Computed values

crystal & symmetry & case & theory & remark & result \\
\hline
barium strontium gold phosphide (BaSrAu₂P₂) & I4̄m2 & m/n superlattice, m = 1, n = 1 & HSE12s & - & density of states within about 0.4 eV of the Fermi level 0.154 states/eV per atom \\
Ga₄Se₄TeS & Imm2 & m/n superlattice, m = 1, n = 1 & DFT-PBEsol & - & volume 27.9 Å³/atom \\
Nb₆TeS & F4₁32 & m/n superlattice, m = 2, n = 2 & DFT-HSE06 & - & calculated band gap 0.00 eV \\
ZrTiTa2Co2 & Cmmm & 1 + 1 superlattice & MACE-MPA-0 (machine-learned potential) & - & bulk modulus 178 GPa \\
TaPtSe₃Te & P3m1 & - & HSE06+D3(BJ) & doubtful: it includes the strain energy of another functional's geometry & formation energy -0.51 eV/atom \\
Sc3TiNi2 & P4/mmm & - & DFT-HSE06 & - & formation energy -0.26 eV/atom \\
Mg-Ir-Sn compound MgIr₂Sn₂ & Pmmn & - & DFT-HSE06 & - & density of states within about 0.4 eV of the Fermi level 0.306 states/eV per atom \\
L12 TiZn₃ & - & - & DFT (LDA) & - & density of states within about 0.4 eV of the Fermi level 0.741 states/eV per atom \\